First-principles data

1. TiZrPTe2, sheet, +1.2% uniaxial strain in its plane, at right angles to a shortest lattice vector: rSCAN density of states within about 0.2 eV of the Fermi level 0.389 states/eV per atom
2. SrCd2S3 [Cmmm, #65]: WC density of states within about 0.2 eV of the Fermi level 0.142 states/eV per atom
3. Ag3As (trisilver arsenide) [Pmm2, #25], -1% biaxial strain in the (001) plane: r2SCAN density of states within about 0.2 eV of the Fermi level 0.289 states/eV per atom, mean Fermi velocity 7.984 10⁵ m/s, energy relative to the unstrained cell 1.060 meV/atom, mean in-plane stress, positive in tension -0.993 GPa
4. NbMo2 [I4/mmm]: PBE density of states within about 0.2 eV of the Fermi level 0.485 states/eV per atom, mean Fermi velocity 7.601 10⁵ m/s, shear modulus (Hill average) 98.74 GPa, Young's modulus (Hill average) 259.1 GPa, elastic constant C11 407.9 GPa, elastic constant C12 141.9 GPa